DFT results

## Mo (Im-3m), (100) cleavage through a layer of substitutional Au on Mo sites, Au coverage 2.52 atoms nm⁻² or 1 per 4 primitive 1×1 cells, no net cell charge, cleavage through a 1.58 Å interlayer gap
DFT (r2SCAN) results
remark: this method missed its lab check; r2SCAN probably overstates the clean faces' magnetism
change in relaxed ideal work of fracture per Au atom (energy at the new surface minus that in the bulk, negative if embrittling): -2.77 eV
relative change in relaxed work of separation with respect to the pure crystal: -16.4 %